Within DFT (r2SCAN), Ca6Lu3Ir (space group P63/mmc) is found to have a theoretical band gap of 0.0 eV.

Within G₀W₀@HSE06, triclinic Cs₃SbS₂F₄ (space group P1) (start: HSE06) is found to have a least direct gap by G0W0 from HSE06 of 4.25 eV and an excess of the least direct gap over the band gap by G0W0 from HSE06 of 0.00 eV.

Within r2SCAN+rVV10, rhombohedral EuCaS₂ (space group R-3m) (remark: the magnetic order is undecided) is found to have a largest atomic moment of 6.78 μB, a magnetisation of 0.85 T, a size of the spin polarisation at Fermi level of 94 % and a lead of parallel spins over the best other order of 4 meV per magnetic atom.

Within DFT (r2SCAN), tetragonal Al₃ZnLa (space group I4mm) is found to have a magnetic moment of 0.0 μB per atom.